Computed values

Formula & Symmetry & measured & Functional & Result \\
\hline
lithium barium antimonide (Li4BaSb2) & No. 166 & - & r2SCAN & energy of formation -0.93 eV per atom \\
copper cadmium tungsten sulfide (Cu4Cd3WS8) & No. 119 & - & r2SCAN & net moment 0.00 μB per atom \\
3R beta-CuSCN & R3m & - & r2SCAN+D4 & static permittivity 5.4 \\
calcium aluminum tin hydride (CaAlSnH) & No. 156 & - & r2SCAN+rVV10 & theoretical band gap 0.73 eV \\
Zr2NbGa2 & P4/mbm & - & r2SCAN & volume 18.9 Å³ per atom \\
SrZnSbH & No. 156 & - & r2SCAN+rVV10 & volume 21.0 Å³ per atom \\
ilmenite FeTiO3 & No. 148 & formation enthalpy = -1246.4 kJ/mol (298 K) & r2SCAN & energy of formation -2.54 eV per atom \\
Y2WRuB4 & Pmn21 & - & PBE & volume 12.9 Å³ per atom \\
lithium zinc silicide (Li4ZnSi2) & No. 166 & - & LDA & net moment 0.00 μB per atom \\
tungsten beryllium boride (WBeB) & No. 109 & - & PBEsol & volume 9.2 Å³ per atom \\
Zr2O & Pnnm & - & r2SCAN & energy of formation -1.97 eV per atom \\
TiO(C2O4) & No. 44 & - & r2SCAN+rVV10 & static permittivity 9.4 \\